DFT results

crystal & symmetry & functional & bulk modulus [GPa] \\
\hline
Ba2InVO6 & Fm-3m & r²SCAN & 159 \\
AlCdCe3S7 & P63 & r²SCAN & 47 \\
Hf6Ge7Se7 & I4/mmm & r²SCAN & 95 \\
YNi4Zn & Cmmm & r²SCAN & 151 \\
AlScNiO4 & P4122 & r2SCAN+U & 200 \\
ordered ZnPtW1.5Mo0.5S8 & Cmm2 & r2SCAN+rVV10 & 18 \\
Al2GeO4F2 & P42/mnm & r²SCAN & 208 \\
TiTlK3O2F4 & Cm & r2SCAN+rVV10 & 48 \\
AlCoW6Ta2 & Pmma & r²SCAN & 253 \\
Mn3Co7Si2 & Immm & r²SCAN & 215 \\
AgTmSe2 & P-421m & r²SCAN & 62 \\
ZrGeTe & P4/nmm & r²SCAN & 40 \\